DFT results

amorphous InGaZnO4 (cooled at 270 K/ps), O atom (neighbours Ga at 1.85 Å (which has 3 O), Zn at 1.94 Å (4 O), In at 2.19 Å (6 O), Zn at 2.34 Å (4 O); 2.92 Å from the defect) at an O vacancy (charge +1; the missing O was bonded to 2 Ga and 1 Zn; nearest metals Ga at 1.8 Å, Ga at 2.0 Å, Zn at 2.5 Å, Zn at 3.1 Å and In at 3.3 Å) by r²SCAN (remark: not checked against measurements; a learned potential made the glass; this form is never the stable one in HSE06) => A_iso(¹⁷O) -24.4 MHz, ¹⁷O HFC tensor principal value of least magnitude -16.9 MHz, ¹⁷O hyperfine coupling A_yy (intermediate-magnitude principal value) -17.0 MHz, oxygen-17 principal hyperfine parameter A of largest magnitude -39.2 MHz